Computed values

antifluorite diberyllium boride; PBE; density of electronic states g(E) within roughly 0.2 eV on either side of the Fermi level: 0.251 states/eV per atom; Fermi velocity averaged over the Fermi surface: 9.569 10⁵ m/s
tantalum carbide (11-20) (P63mc), 8.6 Å film; PBEsol (remark: doubtful: it includes the strain energy of another functional's geometry); surface energy: 2.52 J m-2 [experiment: TaC (phase not stated): mean surface energy = 1.29 J/m² (1373 K)]
IrRb2F6 (P-3m1), neutral fluorine-site vacancy (V_{F}), 27-atom cell; PBE; cell spin magnetic moment: 2 μ_B; maximum local spin moment: 0.406 μ_B
B19 IrW (100), 8.9 Å film; r2SCAN; surface energy: 2.81 J m-2
monoclinic HfO2 (P21/c), (010) surface, 5.2 Å film; PBEsol; computed band-gap energy: 2.00 eV [experiment: bulk HfO2 (monoclinic, P21/c): band gap = 5.8 eV]
Pt6GaSn (P4/mmm), As substituting for Sn, 1 in 4; PBE; a-axis lattice constant: 3.998 Å; lattice parameter c: 7.997 Å; average of the 12 shortest interatomic distances from the doping site: 2.836 Å; volume change per atom: -0.236 %
ordered CdS0.5Se0.25Te0.25 (Cm); PBEsol; cell volume per atom: 27.8 Å3/atom
W (Pm-3n), (111) surface, 6.9 Å film; r2SCAN (remark: doubtful: it includes the strain energy of another functional's geometry); surface energy: 3.87 J m-2 [experiment: W (Im-3m): mean surface energy = 2.8 J/m² (solid-vapor surface)]
WCo (P-6m2), (11-20) surface, 6.7 Å film; PBEsol; surface energy: 3.12 J m-2
ordered Mg0.5Zn0.5Se (11-20) (R3m), 6.2 Å film; SevenNet-0 (machine-learned potential); surface energy: 0.43 J m-2
ordered Sn0.5Ge0.25Si0.25N (Pma2); SevenNet-0 (machine-learned potential); ΘD (elastic): 379.5 K
SnPtS4 (Imma), neutral O interstitial, 24-atom cell; PBEsol; maximum host-atom displacement: 0.587 Å
ordered CuBr0.25Cl0.75 (P-43m); PBEsol; me*: 0.18 m_e
CuSrBaO3 (Pmmn); vdW-DF2 (remark: doubtful); maximum local spin moment: 0.001 μ_B
Zr2SnSiO8 (I-4m2), (100) surface, 10.2 Å film; r2SCAN; ionization potential: 7.19 eV
fluorite-type platinum dialuminide (110) (Fm-3m), 4.2 Å film; PBE; surface energy: 1.38 J m-2
Co2Ni4P3 (Amm2); LAK (remark: doubtful: it includes the strain energy of another functional's geometry); formation energy: -0.35 eV per atom
ordered Hf0.5Zr0.5O2 (I41/a), yttrium-for-zirconium substitution (Y_{Zr}), 1 in 4; PBE (remark: doubtful: it includes the strain energy of another functional's geometry); substitution energy E_sub: 2.06 eV
Na2InPb (P63/mmc); PBE; density of electronic states g(E) within roughly 0.4 eV on either side of the Fermi level: 0.453 states/eV per atom
MnBi (P63/mmc), (10-10) surface, 7.5 Å film; PBE; density of electronic states g(E) within roughly 0.2 eV on either side of the Fermi level: 0.498 states/eV per atom; spin polarisation of the electronic states near the Fermi level: -15.80 %; maximum local spin moment: 3.534 μ_B
nickel arsenide, (11-20) film, about 7 Å thick; PBEsol; workfunction: 4.99 eV
KNaTa2O6 (P4/mmm), Nb substituting for Ta, 1 in 6; PET-OMAD-S+D3(BJ) (machine-learned potential); substitution energy E_sub: 0.83 eV
TiMg2GeO6 (R3), neutral magnesium-on-titanium antisite defect (Mg_{Ti}), 40-atom cell, from the pure elements; MACE-MPA-0 (machine-learned potential); E_form: 5.41 eV
diaboleite (H4Pb2CuO4Cl2), neutral oxygen-site vacancy (V_{O}), 26-atom cell, from the pure elements; PBEsol (remark: doubtful); E_form: 3.37 eV
HfCdCl6 (R3); PBE (remark: doubtful); hole effective mass (harmonic mean over directions): 2.095 m_e
C16 NiZr2, neutral zirconium-on-nickel antisite defect (Zr_{Ni}), 24-atom cell; PW91; density of electronic states g(E) within roughly 0.4 eV on either side of the Fermi level: 1.202 states/eV per atom
ordered ZnSi0.5Ge0.5P2 (I-4); revPBE; hole effective mass (harmonic mean over directions): 0.270 m_e
Sn4Ge3 (001) (C2/m), 12.3 Å film; PBE; average distance from each atom to its closest neighbor: 2.874 Å; slab thickness d between the centres of the outermost atoms: 9.998 Å; shortest interatomic distance: 2.783 Å
Si2CGe (Pmn21), (100) surface, 5.2 Å film; LDA; workfunction: 5.01 eV
NiCoSi (F-43m), manganese-for-nickel substitution (Mn_{Ni}), 1 in 8; PBEsol; a-axis lattice constant: 5.292 Å; average of the 8 shortest interatomic distances from the doping site: 2.276 Å; volume change per atom: -0.356 %
Ti2HfN3 (Immm); rev-vdW-DF2; density of electronic states g(E) within roughly 0.4 eV on either side of the Fermi level: 0.405 states/eV per atom
arsenic triselenide (P21/c), sheet, 3 layers; PBE+D3(BJ); hole effective mass (harmonic mean over directions): 0.364 m_e